At the B3LYP-D4/C-PCM with no outer waters level, the aqueous [Cu(SO4)(H2O)3]⁻ ion (roughly tetrahedral, singlet, ligand bound by 1 sulfuryl O; ligand, in any protonation state: sulfate) shows an oxygen–hydrogen bond length for the most positive hydrogen of 0.971 Å, a ZPVE of 234.4 kJ/mol and a number of atoms directly bonded to the copper atom of 4.
According to B3LYP-D4/C-PCM with no outer waters, [YCl2(H2O)6]+ in aqueous media (eight-coordinate dodecahedral, singlet spin state) has an oxygen–hydrogen bond length for the most positive hydrogen of 0.970 Å, a ZPVE of 383.7 kJ/mol and a number of atoms directly bonded to the yttrium atom of 8.